DFT results

underdense amorphous InGaZnO4 of density 5.24 g/cm³, O atom (bonded to 2 In and 1 Ga; 3.19 Å from the defect) at interstitial H (charge +1; as a hydroxyl; nearest metals Ga at 2.5 Å, Zn at 2.5 Å, Zn at 2.9 Å, In at 3.1 Å and In at 3.4 Å) by HSE06 on r2SCAN geometries (remark: such values missed their lab check; a learned potential made the glass) => ¹⁷O QCC (C_Q) 4.98 MHz
LiHg3 in P63/mmc, r2SCAN-relaxed structure by HSE06 + Boltzmann transport with a constant mean free path (remark: the same calculation in r2SCAN missed its lab check) => single-band carrier concentration at 295 K from the absolute value of the mean R_H 10.3 ×10²² cm⁻³, ratio of Hall mobility to mean free path (in nm) at 295 K 0.483 cm²/(V s)
alpha-Al2O3 in R-3c, F_O, charge 0, spin 1/2, about C2 symmetry, nucleus: Al with 5 O at 1.82 to 2.02 Å, with the most spin, mean of 2 alike by HSE06 (remark: this charge is never the stable one; the isotropic part lacks core polarization) => ²⁷Al principal hyperfine constant A_ii (smallest in magnitude) 568 MHz, aluminum-27 A-tensor principal value ranked second by magnitude 569 MHz, largest-magnitude principal component of A(²⁷Al) 637 MHz
polar orthorhombic ZrO2, N_O, site 4a, local environment Zr: 3, O: 1, mean bond length at the site 2.23 Å by r²SCAN => net atomic charge of N from Bader analysis, defect charge state +5 0.37 e, net atomic charge of N from Bader analysis, defect charge state +4 0.05 e, net atomic charge of N from Bader analysis, defect charge state +3 -0.26 e, net atomic charge of N from Bader analysis, defect charge state +2 -0.51 e, net atomic charge of N from Bader analysis, defect charge state 0 -1.26 e, net atomic charge of N from Bader analysis, defect charge state -1 -1.65 e
rutile TiO2 with 1 Al for Ti and 1 Cl for O in 8 formula units, lowest arrangement found, stress-free, space group Cm, the ideal rutile cell's axes a ≤ b by GGA-PBEsol (remark: not checked against measurements) => lattice constant a 4.679 Å, b lattice parameter 4.679 Å, c-axis length 2.958 Å, unit-cell volume per formula unit (V/Z) 32.30 Å3, largest deviation of α, β or γ from 90° 4.0 degrees
monoclinic HfO2 in P21/c, Cd on Hf's site by DD-RSH-CAM (remark: a charge may not be stable) => (2+/+) CTL above the VBM 1.30 eV, (2+/+) CTL below the CBM 5.48 eV, (+/0) CTL above the VBM 1.51 eV, (+/0) CTL below the CBM 5.27 eV
C dangling bond (backed by three Si, a C adatom on the hollow site) near the interface of SiO2 on the polar faces of 4H-SiC (model 4), 0.5 Å into the amorphous SiO2 from interface 1, the Si face, (0001), of 4H-SiC against SiO2, total charge 0, reaction: C• + H2 → C-H + H by r2SCAN + transition-state theory with a kT/h prefactor (remark: one path at one site in one model; the released atom ends up bonded, not free; the same calculation in HSE06 missed its lab check) => log10 of the zero-point-energy-corrected forward reaction frequency in Hz (s⁻¹) at 125 °C 8.5, log10 of the zero-point-energy-corrected forward reaction frequency in Hz (s⁻¹) at 400 °C 10.5, zero-point-corrected log10 of the reverse reaction rate in s⁻¹ at 125 °C -17.7, zero-point-corrected log10 of the reverse reaction rate in s⁻¹ at 400 °C -4.9
pair of neutral Si and La atoms in vacuum, pair energy minus the sum of the isolated-atom energies, lowest state found by scalar-relativistic LDA (remark: not checked against measurements) => pair potential V(r) at r = 0.6 Å 813.7 eV, pair potential V(r) at r = 0.7 Å 487.0 eV, pair potential V(r) at r = 0.8 Å 305.9 eV, pair potential V(r) at r = 0.9 Å 204.4 eV, pair potential V(r) at r = 1 Å 142.7 eV, pair potential V(r) at r = 1.1 Å 98.75 eV
the aqueous oxidation of the Si-H bond of Si(OSiH3)(SiH3)2-H (a cluster model of silicon's native oxide) by peracetic acid, 3 further explicit waters, etchant at 1 mol/L, multistep oxidation by LC-ωPBE-D3(BJ)/SMD//B3LYP-D4 (remark: this method missed its lab check) => Gibbs free energy of the reactant complex relative to the separated reactants at 25 °C 24.2 kJ mol⁻¹, Gibbs free energy of the first transition state (Si-O bond formation and 2 H transfers) relative to the separated reactants at 25 °C 65.8 kJ mol⁻¹, Gibbs energy of the addition intermediate at 25 °C measured from the isolated reactants 56.4 kJ mol⁻¹, ΔG(TS2) vs. separated reactants (O–H formation, Si–H and O–O scission, H transfer, 25 °C) 117.9 kJ mol⁻¹, Gibbs free energy change from the separated reactants to the product complex at 25 °C -420.9 kJ mol⁻¹
bare molybdenum(110), reaction Si(OH)(OtBu)3 → Si(OtBu)3* + OH* (Si(OH)(OtBu)3 = tris(tert-butoxy)(hydroxy)silane), 1.12 nm² periodic slab model by RPBE//r2SCAN+rVV10 (remark: r2SCAN+rVV10 missed its lab check on barriers; crowded by its periodic images; the adsorbed molecule has a nearly broken bond) => reaction barrier from the adsorbed state -0.04 eV
IrSi in Pnma, (101) surface, outer planes as cut: Si/Si/Ir2/Ir at depths of 0.0/0.5/0.7/2.4 Å, axes: 5.6 × 3.3 × 6.3 Å by RPBE//rev-vdW-DF2 (remark: not checked against measurements) => E_surf 1.81 J/m^2
rutile SnO2 in P42/mnm, F on O's site next to N on O's site, charge 0, atom: F with 3 Sn at 2.11 to 2.27 Å and 1 N at 2.68 Å, part of the defect by HSE06 ΔSCF on r2SCAN geometries (remark: such values missed their lab check, which had only other elements) => ΔE_B(F 1s) relative to F_O (q = +1) -0.72 eV